compound, symmetry, functional, result
Nb4AlSiC2, No. 187, DFT-r2SCAN, rigidity modulus 111 GPa; tensile modulus 279 GPa; Poisson coefficient 0.26; crystallographic density Dx 6.57 g/cm3; bulk modulus under hydrostatic loading 196 GPa; universal elastic anisotropy (AU) 0.70
YPd3Si, P4mm, DFT-r2SCAN, mean atomic volume 17.6 Å³/atom
Fe5Al2, No. 166, DFT-r2SCAN, crystallographic density Dx 6.49 g/cm3
YAgZn11, No. 12, DFT-r2SCAN, elastic constant C46 1.0 GPa
LaCu2Ga, No. 166, DFT-r2SCAN, shortest Cu–Ga distance 2.49 angstrom; shortest La–Cu distance 2.98 angstrom
CsPdUS3, Cmcm, r2SCAN+rVV10, mean atomic volume 25.6 Å³/atom
MnPtSbO6, No. 7, r2SCAN+U, "calculated logarithmic volume derivative of the minimum direct bandgap -2.32 eV; relative change in magnetic moment per unit volumetric strain, (dM/M)/(dV/V) 0.19; bulk modulus under hydrostatic loading 210 GPa"
Rh4Pb5, No. 69, DFT-r2SCAN, per-atom electron population of the occupied Rh(4d) states 8.4; occupied Rh 4d band center relative to the Fermi level -2.27 eV; per-atom electron population of the occupied Pb(6s) states 1.6; occupied Pb 6s band center relative to the Fermi level -8.84 eV; per-atom electron population of the occupied Pb(6p) states 2.3; occupied Pb 6p band center relative to the Fermi level -3.20 eV